First-principles data

adsorbate-free Si(100) with buckled Si-Si dimers in a p(2×2) arrangement, C atom (bonded to 3 H and C) of intact adsorbed EtNH2, adsorption density 0.85 nm⁻² by r²SCAN on r²SCAN+rVV10 geometries => net Bader charge of the carbon atom in the ground state 0.04 e, Bader charge on core-ionised C, counting the hole's positive charge -1.11 e, Bader electrons gained by the adsorbate upon core-hole creation (overestimates the charge transfer) 0.15
clean Mo(110), C atom (bonded to H and 2 C, and to Mo of the surface; one of 2 alike) of intact adsorbed CoCp2, adsorption density 0.89 nm⁻² by PBEsol ΔSCF on r²SCAN+rVV10 geometries (remark: its lab check passed, but had no case like this; partly dissociated, with a bond stretched by over 18%) => C 1s binding energy (referenced to the Fermi level, calibrated to one measured line) 283.82 eV
V2AlC (P6_3/mmc), B_i defect, most stable position, B coordination: 3 Al + 3 V by DFT-r2SCAN => shortest B-Al interatomic distance 2.05 Å, shortest B-V interatomic distance 2.41 Å, d(B–nearest ideal Al site) 1.69 Å
reaction AlI* + H* → Al* + HI* on Al/Cu-terminated θ-CuAl2(101) by RPBE//rev-vdW-DF2 (remark: only an estimate, as no saddle converged) => energy barrier measured from the isolated adsorbed reactants 1.91 eV
the reaction Zr(CH3)F3* → ZrF3* + CH3* on Al-terminated D023-ZrAl3(110) by harmonic transition-state theory on r²SCAN+rVV10//rev-vdW-DF2 (remark: the same calculation in rev-vdW-DF2 missed its lab check on barriers) => log10 of the rate constant of the forward reaction in s⁻¹ at 200 °C 1.3, log10 of the rate constant of the forward reaction in s⁻¹ at 300 °C 3.5, log10 of the rate constant of the forward reaction in s⁻¹ at 400 °C 5.0, log₁₀(k_−1/s⁻¹), reverse step, per site with θ = 1 for each reacting adsorbate, T = 300 °C 8.2
V_O with added H near the a-ZrO2/a-Al2O3 interface, 1.9 Å from interface 1 on the amorphous Al2O3 side by DFT-r2SCAN (remark: one site in one model; the passivant doesn't stay bonded at the defect; includes a wider rearrangement of the stack; the same calculation in HSE06 missed its lab check) => (+3/+1) charge transition level above the a-ZrO2 VBM 2.57 eV
wurtzite ZnO with Hf on 2.08% of the cation sites and compensating vacancies on 2.08% of the cation sites, stress-free, one quasi-random Zn46HfO48 cell, uniform polarization reversal through the layered hexagonal structure by DFT-PBEsol (remark: the same calculation in r2SCAN+rVV10 missed its lab check; real films switch at far lower fields) => homogeneous-switching coercive field from the path's steepest slope, forward 13.9 MV/cm, backward intrinsic coercive field (maximum-slope estimate from the switching path) 14.3 MV/cm
(101)-oriented α-cristobalite SiO2 with a single-silanol surface concentration of 4.9 × 10¹⁴ cm⁻², C atom (in C4H12N2P; bonded to 3 H and N; one of 4 alike) of the adsorbed product of the step O-H* + P(NMe2)3 → O-P(NMe2)2* + HNMe2, adsorption density 0.61 nm⁻² by PBEsol ΔSCF on r²SCAN+rVV10 geometries (remark: its lab check passed, but had no case like this; the product may have lower forms) => BE(C 1s) relative to E_vac of the surface prior to adsorption (single-line experimental calibration) 291.47 eV
W (Pm-3n), Cl_i defect, energetically preferred site, Cl with 5 neighboring W, referenced to Cl2 gas by RPBE on rescaled r²SCAN geometries (remark: not checked against measurements) => solution energy without ZPE correction 6.42 eV, energy of dissolution (r2SCAN ZPVE included) 6.49 eV
zinc-blende GaP, Ga_P defect, charge -1, spin 1/2, about Cs symmetry, nucleus: Ga with 3 P at 2.35 to 2.37 Å and 1 Ga at 2.52 Å, 2.52 Å from the atom with the most spin by DFT-HSE06 (remark: the isotropic part lacks core polarization) => isotropic hyperfine parameter a(⁶⁹Ga) 626 MHz, anisotropic part (A∥ − a_iso)/2 of the ⁶⁹Ga hyperfine interaction 79.1 MHz
gas-phase dissociative electron attachment e⁻ + AlMe2(iPr-amd) → AlMe(iPr-amd) + CH3⁻, iPr-amd: N,N'-diisopropylacetamidinato by r²SCAN-D4//ωB97X-D3(BJ) (remark: not checked against measurements) => 0 K thermochemical limit for the reaction 3.51 eV
Mg-doped monoclinic Hf0.25Zr0.75O2 (P21/c) with Mg on 6.25% of cation sites and charge-compensating vacancies on 3.12% of O sites, unstressed, disorder represented by a single Zr23Hf7Mg2O62 quasirandom cell by DFT (LDA) (remark: not checked against measurements) => minimum pseudocubic lattice parameter 5.087 Å, intermediate pseudo-cubic cell parameter 5.133 Å, longest pseudocubic axis 5.244 Å